First-principles data

At the DFT (PBEsol) level, NbTiCN(110) [P4/mmm, No. 123] (6.5-Å-thick slab) shows an average nearest-neighbor distance ⟨d_NN⟩ of 2.101 Å, a slab thickness between the outermost nuclei of 4.597 Å and a shortest interatomic distance of 2.008 Å. According to DFT (PBEsol), CrCdSe₂(11-20) [R3m, No. 160] (6.2-Å-thick slab) has an average nearest-neighbor distance ⟨d_NN⟩ of 2.475 Å, a slab thickness between the outermost nuclei of 4.811 Å and a shortest interatomic distance of 2.420 Å. According to DFT (PBE), TaTiGeSi₃(100) [C2, No. 5] (6.4-Å-thick slab) has an average nearest-neighbor distance ⟨d_NN⟩ of 2.564 Å, a slab thickness between the outermost nuclei of 4.619 Å and a shortest interatomic distance of 2.512 Å. According to DFT (PBEsol), a film with its surfaces parallel to the (110) planes of cobalt monoaluminide (≈10 Å thick, Al → Pt substitution at the outermost Al sites) has an average nearest-neighbor distance ⟨d_NN⟩ of 2.447 Å, a distance between the outermost atomic planes of 8.157 Å and a first-neighbor distance from a substitutional site to the film's host atoms of 2.451 Å. According to DFT (PBE), ZrGeTe₄(110) [Cmc2₁, No. 36] (11.5-Å-thick slab) has an average nearest-neighbor distance ⟨d_NN⟩ of 2.747 Å, a slab thickness between the outermost nuclei of 11.44 Å and a shortest interatomic distance of 2.582 Å. According to DFT (PBEsol), a (111) film of La2MnGa6 (about 10 Å thick (on the ordered crystal's own axes), with Ge for the outermost Ga) has an average nearest-neighbor distance ⟨d_NN⟩ of 2.668 Å, a distance between the outermost atomic planes of 8.028 Å and a first-neighbor distance from a substitutional site to the film's host atoms of 2.527 Å. According to DFT (PBEsol), Ga₂NAs(11-20) [P3m1, No. 156] (5.4-Å-thick slab) has an average nearest-neighbor distance ⟨d_NN⟩ of 2.034 Å, a slab thickness between the outermost nuclei of 4.519 Å and a shortest interatomic distance of 1.864 Å. According to DFT (r2SCAN), the (110) surface of chalcopyrite CuInS2 [I-42d] (5.8 Å film) has an average nearest-neighbor distance ⟨d_NN⟩ of 2.286 Å, a slab thickness between the outermost nuclei of 4.253 Å and a shortest interatomic distance of 2.207 Å. According to DFT (r2SCAN), thorium hexaboride(311) [Pm-3m, No. 221] (3.7-Å-thick slab) has an average nearest-neighbor distance ⟨d_NN⟩ of 1.811 Å, a slab thickness between the outermost nuclei of 3.347 Å and a shortest interatomic distance of 1.626 Å. According to DFT (PBE), AlScYN₃(11-20) [P3m1, No. 156] (8.0-Å-thick slab) has an average nearest-neighbor distance ⟨d_NN⟩ of 2.065 Å, a slab thickness between the outermost nuclei of 6.981 Å and a shortest interatomic distance of 1.872 Å. At the DFT (PBEsol) level, AlGaIn₂O₆(11-20) [R-3, No. 148] (10.5-Å-thick slab) shows an average nearest-neighbor distance ⟨d_NN⟩ of 1.931 Å, a slab thickness between the outermost nuclei of 9.806 Å and a shortest interatomic distance of 1.808 Å. At the DFT (PBEsol) level, the (11-20) surface of CuGaS2 [P3m1] (3.7 Å film) shows an average nearest-neighbor distance ⟨d_NN⟩ of 2.192 Å, a slab thickness between the outermost nuclei of 2.565 Å and a shortest interatomic distance of 2.169 Å. At the DFT (PBE) level, NbZrHfN₃(11-20) [P3m1, No. 156] (9.6-Å-thick slab) shows an average nearest-neighbor distance ⟨d_NN⟩ of 2.143 Å, a slab thickness between the outermost nuclei of 8.019 Å and a shortest interatomic distance of 2.024 Å. At the DFT (PBEsol) level, a film with its surfaces parallel to the (110) planes of indium metal (≈13 Å thick, In → W substitution at the outermost In sites) shows an average nearest-neighbor distance ⟨d_NN⟩ of 2.848 Å, a distance between the outermost atomic planes of 9.288 Å and a first-neighbor distance from a substitutional site to the film's host atoms of 2.759 Å. At the DFT (PBE) level, NiRuGe₂(100) [P2₁, No. 4] (4.8-Å-thick slab) shows an average nearest-neighbor distance ⟨d_NN⟩ of 2.429 Å, a slab thickness between the outermost nuclei of 3.262 Å and a shortest interatomic distance of 2.412 Å. At the DFT (LDA) level, FeB-type titanium monosilicide(010) (5.4-Å-thick slab) shows an average nearest-neighbor distance ⟨d_NN⟩ of 2.417 Å, a slab thickness between the outermost nuclei of 3.830 Å and a shortest interatomic distance of 2.350 Å.